Crystal & Symmetry & System & Functional & Result & experiment \\
\hline
TlCl (thallium chloride) & No. 216 & - & DFT (PBEsol) & mean electron effective mass 0.69 m_e & TlCl (Pm-3m): electron mass = 0.56 m_e (polaron mass, cyclotron resonance) \\
barium zirconium lead oxide Ba₂ZrPbO₆ & No. 225 & - & DFT (PBEsol) & bulk modulus 142 GPa & - \\
Cu₃Au intermetallic & No. 221 & on the lattice of Ag3Au & revPBE & density of states within about 0.2 eV of the Fermi level 0.374 states/eV per atom & - \\
BaSe₂ (barium diselenide) & No. 139 & - & PET-OMAD-S+D3(BJ) (machine-learned potential) & lowest optical phonon at the zone centre (negative if imaginary) 44.49 cm⁻¹ & - \\
magnesium lanthanum yttrium oxide MgLaYO₄ & No. 107 & on the lattice of MgLaScO4 & DFT (r2SCAN) & mean electron effective mass 0.53 m_e & - \\
ordered Ge₀.₂₅Si₀.₇₅ & No. 115 & -3% biaxial strain in the (100) plane & DFT (r2SCAN) & calculated band gap 0.17 eV & - \\
TaWS2Te2 & - & sheet & DFT (r2SCAN) & calculated band gap 0.00 eV & - \\
ordered ZnS₀.₅Se₀.₅ & No. 156 & +3% biaxial strain in the (0001) plane & Stillinger-Weber (force field) & energy relative to the unstrained cell 15.56 meV/atom; mean in-plane stress, positive in tension 3.841 GPa & - \\